First-principles data

Compound & Space group & Functional & Result & observed \\
\hline
ordered In$_{0.5}$Al$_{0.5}$Sb & R3m, no. 160 & r2SCAN+rVV10 & hole mass (in the ab plane) 0.23 m_e; hole mass (along c) 0.96 m_e & - \\
SrCrSeO$_{6}$ & C2, no. 5 & r²SCAN & hole mass (along b) 5.5 m_e; hole mass (at 4° from the normal to the bc plane) 11 m_e; hole mass (at 4° from c) 18 m_e & - \\
PaMoO5 & C2/c & r²SCAN & hole mass (along b) 1.4 m_e; hole mass (at 7° from c) 1.7 m_e; hole mass (at 7° from the normal to the bc plane) 24 m_e & - \\
Ag$_{2}$CuHF$_{6}$ & Pmn2$_{1}$, no. 31 & r²SCAN & hole mass (along a) 1.5 m_e; hole mass (along c) 10 m_e; hole mass (along b) 20 m_e & - \\
CsCu$_{2}$Sc$_{3}$Se$_{6}$ & C2/m, no. 12 & r²SCAN & hole mass (along b) 0.24 m_e; hole mass (at 18° from c) 0.80 m_e; hole mass (at 18° from the normal to the bc plane) 2.0 m_e & - \\
anatase (TiO$_{2}$) & - & r²SCAN & hole mass (in the ab plane) 2.2 m_e; hole mass (along c) 1.2 m_e & hole mass 0.8 m_e (anatase, 298 K), hole mass 0.8 m_e (anatase) \\
C12H10CdCl2N6S2 & P2/c & r2SCAN+rVV10 & hole mass (along b) 2.5 m_e; hole mass (at 13° from a) 31 m_e & - \\
CeYAsO$_{2}$ & I4mm, no. 107 & r²SCAN & hole mass (in the ab plane) 0.52 m_e; hole mass (along c) 2.8 m_e & - \\
Ca2CrWO6 & P-1 & r2SCAN+U & hole mass (at 22° from [1−10]) 2.1 m_e; hole mass (at 22° from [011]) 3.1 m_e & - \\
Zn3AsBr3 & Pm & r2SCAN+rVV10 & hole mass (along b) 0.15 m_e; hole mass (at 4° from the normal to the ab plane) 2.5 m_e; hole mass (at 4° from a) 2.6 m_e & - \\
Cs$_{2}$RbHg$_{2}$Br$_{7}$ & I4/mmm, no. 139 & r2SCAN+rVV10 & hole mass (in the ab plane) 0.64 m_e & - \\
CsNb$_{4}$Cl$_{11}$ & Pmma, no. 51 & r²SCAN & hole mass (along a) 1.2 m_e; hole mass (along c) 14 m_e; hole mass (along b) 21 m_e & - \\
Na$_{4}$Y$_{3}$MoO$_{8}$ & R$\bar{3}$m, no. 166 & r2SCAN+U & hole mass (in the ab plane) 2.3 m_e; hole mass (along c) 4.0 m_e & - \\
Ba$_{2}$SbI & R$\bar{3}$m, no. 166 & r2SCAN+rVV10 & hole mass (in the ab plane) 1.9 m_e; hole mass (along c) 3.6 m_e & - \\
Na$_{3}$Cr$_{3}$SiSe$_{8}$ & R$\bar{3}$m, no. 166 & r²SCAN & hole mass (in the ab plane) 0.58 m_e; hole mass (along c) 18 m_e & - \\
LiN$_{2}$HO$_{6}$ & C2/c, no. 15 & r²SCAN & hole mass (at 2° from a) 3.1 m_e; hole mass (along b) 6.2 m_e; hole mass (at 2° from the normal to the ab plane) 33 m_e & - \\
AgGaGeSe4 & I-4 & r2SCAN+rVV10 & hole mass (in the ab plane) 1.4 m_e; hole mass (along c) 2.0 m_e & - \\
LaOSe & Cmce, no. 64 & r²SCAN & hole mass (along b) 0.39 m_e; hole mass (along c) 0.39 m_e; hole mass (along a) 26 m_e & - \\
TeS2 & C2 & r2SCAN+rVV10 & hole mass (at 10° from the normal to the ab plane) 0.28 m_e; hole mass (along b) 0.52 m_e; hole mass (at 10° from a) 1.2 m_e & - \\
FePO4 & Pbca & r2SCAN+U & hole mass (along c) 4.0 m_e; hole mass (along b) 5.2 m_e; hole mass (along a) 5.7 m_e & - \\
CmS$_{2}$ & P2$_{1}$/c, no. 14 & r²SCAN & hole mass (along c) 0.24 m_e; hole mass (along b) 0.47 m_e; hole mass (along a) 6.8 m_e & - \\
RbCrH$_{2}$F$_{6}$ & C2/c, no. 15 & r2SCAN+U+rVV10 & hole mass (along c) 6.2 m_e & - \\
SrMgF4 & Cmc21 & r²SCAN & hole mass (along a) 3.5 m_e; hole mass (along b) 17 m_e; hole mass (along c) 19 m_e & - \\
orthorhombic NaGdTi₂O₆ & Pmn2₁, No. 31 & r²SCAN & hole mass (along a) 4.9 m_e; hole mass (along c) 5.0 m_e; hole mass (along b) 5.7 m_e & - \\
Li2AlF5 & Cmcm & r²SCAN & hole mass (along b) 3.2 m_e; hole mass (along c) 8.4 m_e; hole mass (along a) 26 m_e & - \\
Cu$_{2}$MnGeTe$_{2}$S$_{2}$ & C2, no. 5 & r²SCAN & hole mass (at 14° from the normal to the ab plane) 1.0 m_e; hole mass (at 14° from a) 1.2 m_e; hole mass (along b) 1.6 m_e & - \\
RbTlIrF6 & P-31c & r²SCAN & hole mass (in the ab plane) 19 m_e & - \\
Ag$_{2}$WS$_{4}$ & I$\bar{4}$2m, no. 121 & r2SCAN+rVV10 & hole mass (in the ab plane) 0.78 m_e; hole mass (along c) 39 m_e & - \\
monoclinic Cs₂ThBr₄F₂ & C2/m, No. 12 & r2SCAN+rVV10 & hole mass (at 21° from [101]) 0.87 m_e; hole mass (at 17° from [10−1]) 6.2 m_e; hole mass (along b) 7.5 m_e & - \\
Mn$_{2}$VO$_{4}$ & P1, no. 1 & r2SCAN+U & hole mass (at 3° from the normal to the ac plane) 1.4 m_e; hole mass (at 3° from a) 12 m_e & - \\
CsNa2Bi & Pmmn & r2SCAN+rVV10 & hole mass (along a) 0.32 m_e; hole mass (along b) 2.0 m_e; hole mass (along c) 26 m_e & - \\
Rb$_{2}$CdBr$_{3}$Cl & Immm, no. 71 & r2SCAN+rVV10 & hole mass (along b) 0.92 m_e; hole mass (along c) 6.6 m_e; hole mass (along a) 34 m_e & - \\